With DFT-PBEsol, we obtain for Cd6SeS3Te2 [C2] an electron effective mass of 0.06 m0.
Calculations on Sr$_3$Y$_4$O$_9$ [R3, No. 146] with DFT-PBEsol yield an electron effective mass of 0.43 m0.
With DFT-r2SCAN, we obtain for SrInP [P3m1] an electron effective mass of 0.32 m0.
With DFT-r2SCAN, we obtain for Sr$_2$AuO$_2$F [R$\bar{3}$m, No. 166] an electron effective mass of 0.73 m0.
Calculations on FrAu2CuSe2 [C2/m] with DFT-r2SCAN yield an electron effective mass of 0.35 m0.
Calculations on NaMg$_2$GaO$_4$ [I$\bar{4}$2m, No. 121] with rSCAN yield an electron effective mass of 0.36 m0.
With DFT-PBEsol, we obtain for K3RbPd2O4 [Cm] (remark: doubtful) an electron effective mass of 2.67 m0.
With DFT-PBEsol, we obtain for Cs2Be2Br5Cl [Cm] an electron effective mass of 0.34 m0.
With LMBJ, we obtain for BaPdO$_3$ [C2/m, No. 12] (remark: doubtful) an electron effective mass of 1.48 m0.
Calculations on RaPtBr$_6$ [R$\bar{3}$m, No. 166] with DFT-r2SCAN (remark: doubtful) yield an electron effective mass of 0.42 m0.
With WC, we obtain for Mg$_4$SiGeO$_8$ [F$\bar{4}$3m, No. 216] an electron effective mass of 0.36 m0.
Calculations on CsAgTe [P6$_3$/mmc, No. 194] with DFT-PBEsol yield an electron effective mass of 0.07 m0.
Calculations on MgHfSiO$_5$ [Cc, No. 9] with DFT-PBEsol yield an electron effective mass of 0.52 m0.
With DFT (LDA), we obtain for CaAl2C2 [P-3m1] an electron effective mass of 0.38 m0.
With r2SCAN+D4, we obtain for FrCs$_2$I$_3$Br$_6$ [C2/m, No. 12] an electron effective mass of 0.83 m0.
Calculations on CsLiCd$_3$O$_4$ [Cm, No. 8] with TASK yield an electron effective mass of 0.32 m0.